Simulation summary

At the r2SCAN+rVV10 level, La2SnS5 (space group Pbam, #55) shows a calculated density of 5.14 g/cc, an E_hull (compound itself excluded from the hull) of -30 meV atom⁻¹ and a cohesive energy Ec of 5.24 eV per atom. According to DFT-r2SCAN, Al8Si15As9 (space group P-4m2) has a calculated density of 3.16 g/cc, a cohesive energy Ec of 4.17 eV per atom and a DOS at EF of 0.117 per eV per atom. According to DFT-r2SCAN, TiFeCo2 (space group Fm-3m, #225) has a calculated density of 7.46 g/cc, an E_hull (compound itself excluded from the hull) of 7 meV atom⁻¹, a cohesive energy Ec of 5.01 eV per atom and a DOS at EF of 0.46 per eV per atom. At the DFT-r2SCAN level, Ca3SbBO3 (space group P63/mmc) shows a calculated density of 3.43 g/cc, an E_hull (compound itself excluded from the hull) of -42 meV atom⁻¹ and a cohesive energy Ec of 5.54 eV per atom. According to DFT-r2SCAN, Zn2Be7S8 (space group P-4m2, #115) has a calculated density of 2.78 g/cc and a cohesive energy Ec of 4.18 eV per atom. According to r2SCAN+U, CsNi2CoO6 (space group Cmcm) has a calculated density of 4.71 g/cc and an E_hull (compound itself excluded from the hull) of -34 meV atom⁻¹. According to rev-vdW-DF2, PdSnS (space group Pca21) has a calculated density of 7.25 g/cc and an E_hull (compound itself excluded from the hull) of -31 meV atom⁻¹. At the DFT-r2SCAN level, NiHf2S4 (space group Fd-3m, #227) shows a calculated density of 6.79 g/cc, an E_hull (compound itself excluded from the hull) of 74 meV atom⁻¹ and a DOS at EF of 0.21 per eV per atom. According to r2SCAN+rVV10, CsIn3S5 (space group P2_1/c, #14) has a calculated density of 3.90 g/cc, an E_hull (compound itself excluded from the hull) of 58 meV atom⁻¹ and a cohesive energy Ec of 3.61 eV per atom. At the DFT-r2SCAN level, Ta2B (space group Fddd) shows a calculated density of 15.18 g/cc, an E_hull (compound itself excluded from the hull) of 37 meV atom⁻¹, a cohesive energy Ec of 7.95 eV per atom and a DOS at EF of 0.31 per eV per atom. Experiment gives Ta2B (tetragonal, I4/mcm) a density of 15.2 g/cm³. At the r2SCAN+U level, Ni2Mn2Cr2O9 (space group P-3c1, #165) shows a calculated density of 5.53 g/cc and an E_hull (compound itself excluded from the hull) of 35 meV atom⁻¹. According to DFT-PBEsol, Ni12B3P (space group Pm, #6) has a calculated density of 8.38 g/cc, an E_hull (compound itself excluded from the hull) of 13 meV atom⁻¹ and a DOS at EF of 0.61 per eV per atom. At the DFT-r2SCAN level, TiW4 (space group R-3m, #166) shows a calculated density of 16.44 g/cc, an E_hull (compound itself excluded from the hull) of -11 meV atom⁻¹, a cohesive energy Ec of 7.40 eV per atom and a DOS at EF of 0.41 per eV per atom. At the optB86b-vdW level, ordered Ge0.75Si0.25S2 (space group P1, #1) shows a calculated density of 2.87 g/cc. According to DFT-r2SCAN, K8Al2O7 (space group Pa-3, #205) has a calculated density of 2.65 g/cc, an E_hull (compound itself excluded from the hull) of 58 meV atom⁻¹ and a cohesive energy Ec of 3.94 eV per atom. At the r2SCAN+rVV10 level, Ga3Mo4TeSe10 (space group P321, #150) (no spin) shows a calculated density of 6.04 g/cc and a cohesive energy Ec of 4.15 eV per atom. At the DFT-r2SCAN level, CoBeB (space group P-62m) shows a calculated density of 5.81 g/cc, an E_hull (compound itself excluded from the hull) of 42 meV atom⁻¹ and a DOS at EF of 0.22 per eV per atom. According to DFT-r2SCAN, Pd5GaI2 (space group I4/mmm, #139) has a calculated density of 8.32 g/cc, an E_hull (compound itself excluded from the hull) of 11 meV atom⁻¹, a cohesive energy Ec of 3.58 eV per atom and a DOS at EF of 0.26 per eV per atom. At the DFT-PBEsol level, Mo8O15N (space group P1) shows a calculated density of 6.50 g/cc, an E_hull (compound itself excluded from the hull) of 19 meV atom⁻¹ and a DOS at EF of 0.28 per eV per atom. At the DFT-r2SCAN level, Sr3Mg3Pt5TiO18 (space group P312, #149) shows a calculated density of 6.57 g/cc, an E_hull (compound itself excluded from the hull) of 61 meV atom⁻¹ and a cohesive energy Ec of 5.04 eV per atom. At the SCAN level, CuGe3Si (space group P-3m1) shows a calculated density of 5.26 g/cc and a DOS at EF of 0.09 per eV per atom. According to r2SCAN+rVV10, nitrogen(III) fluoride (space group R3c, #161) has a calculated density of 2.15 g/cc, an E_hull (compound itself excluded from the hull) of 8 meV atom⁻¹ and a cohesive energy Ec of 2.39 eV per atom. At the DFT-r2SCAN level, CsPt4HgAs (space group Cmmm) shows a calculated density of 12.23 g/cc, an E_hull (compound itself excluded from the hull) of 75 meV atom⁻¹, a cohesive energy Ec of 4.08 eV per atom and a DOS at EF of 0.74 per eV per atom. At the DFT-r2SCAN level, NaZrSe2 (space group R-3m, #166) shows a calculated density of 5.01 g/cc, an E_hull (compound itself excluded from the hull) of 14 meV atom⁻¹, a cohesive energy Ec of 4.49 eV per atom and a DOS at EF of 0.43 per eV per atom. According to r2SCAN+rVV10, InTeI (space group P3m1, #156) has a calculated density of 5.16 g/cc, an E_hull (compound itself excluded from the hull) of 23 meV atom⁻¹ and a cohesive energy Ec of 2.71 eV per atom. When InTeI (monoclinic, P21/c) is measured, the density is 5.07 g/cm³ (experimental density, not X-ray). At the DFT-r2SCAN level, Y2Au6Si3 (space group P-62m, #189) shows a calculated density of 11.27 g/cc, an E_hull (compound itself excluded from the hull) of -5 meV atom⁻¹, a cohesive energy Ec of 4.45 eV per atom and a DOS at EF of 0.35 per eV per atom. According to r2SCAN+rVV10, Sn8Si4TeSe5S10 (space group P1, #1) has a calculated density of 4.32 g/cc, an E_hull (compound itself excluded from the hull) of 42 meV atom⁻¹ and a cohesive energy Ec of 3.90 eV per atom. At the DFT-PBEsol level, Rb21Ge5O4 (space group I-4, #82) shows a calculated density of 2.17 g/cc and a DOS at EF of 0.49 per eV per atom. At the DFT-r2SCAN level, orthorhombic iron disilicide shows a calculated density of 5.08 g/cc, an E_hull (compound itself excluded from the hull) of -100 meV atom⁻¹ and a cohesive energy Ec of 4.95 eV per atom. When it is measured, the density is 4.75 g/cm³ (pycnometry). At the DFT-r2SCAN level, MgAl2As2 (space group R-3m) shows a calculated density of 3.54 g/cc, an E_hull (compound itself excluded from the hull) of 124 meV atom⁻¹ and a cohesive energy Ec of 3.40 eV per atom. At the r2SCAN+U level, Lu2Mn2O7 (space group Fd-3m, #227) shows a calculated density of 8.04 g/cc and an E_hull (compound itself excluded from the hull) of -66 meV atom⁻¹. According to r2SCAN+rVV10, TlAgAlOF5 (space group Imma, #74) has a calculated density of 5.62 g/cc, an E_hull (compound itself excluded from the hull) of 58 meV atom⁻¹ and a cohesive energy Ec of 4.27 eV per atom.